DFT results

Crystal, Symmetry, System, Functional, Remark, Work function [eV]
In3Sc2, P4/m, "(110) surface, film thickness 10.0 Å", PBEsol, -, 3.54
ordered LaSe0.8S0.2, I4/mmm, "(100) surface, film thickness 8.5 Å", PBEsol, -, 2.49
Ti4CP2N, P-3m1, "(11-20) surface, film thickness 4.7 Å", HSE06, -, 4.05
AlRu3Sc2, Cmmm, "(100) surface, film thickness 6.5 Å", r2SCAN+SOC, -, 4.35
InBi, P4/nmm, "(101) surface, 13.8 Å film", r2SCAN, -, 4.05
Al4GaCu7, P-1, "(001) surface, film thickness 19.0 Å", PBEsol, -, 4.64
Zn2PdBa, Cmcm, "(001) surface, film thickness 3.8 Å", r2SCAN, -, 3.48
NbCr2Se6, -, "neutral Se vacancy (next to 2 Cr and 1 Nb) in a sheet, 27-atom cell", PBEsol, doubtful: the result may have an error that comes from the set-up or the analysis, 5.08